Simulation summary

perovskite SrTiO3 with 4 Pb for Sr in 8 formula units, one quasi-random cell, stress-free, space group P42mc
functional: r2SCAN+rVV10
remark: not checked against measurements
ECN of Pb: 9.3
largest Pb displacement magnitude u_max from ideal positions: 0.37 angstrom
average Ti bond length: 1.936 angstrom
shortest Ti bond length: 1.812 angstrom
ECN of Ti: 5.4
largest Ti displacement magnitude u_max from ideal positions: 0.21 angstrom